DFT results

| compound | symmetry | system | theory | remark | isotropic hyperfine interaction with the ²⁹Si nucleus [MHz] | A<sub>dip</sub>(²⁹Si) (A∥ = A<sub>iso</sub> + 2A_dip) [MHz] |
|---|---|---|---|---|---|---|
| 3C-SiC | F-43m | B on C's site next to N on C's site, 3C polytype, charge +1, spin 1/2, about Cs symmetry, nucleus: Si with 3 C at 1.87 to 1.90 Å and 1 B at 1.98 Å, 1.98 Å from the atom with the most spin, mean of 2 alike | PBEsol on HSE06 geometries | the isotropic part lacks core polarization | -18.1 | -11.7 |
| silicon-I | - | Bi–vacancy pair, charge -1, spin 1, about C3v symmetry, nucleus: Si with 4 Si at 2.36 to 2.37 Å, 3.92 Å from the atom with the most spin, mean of 6 alike | HSE06 | the isotropic part lacks core polarization | -9.95 | -1.97 |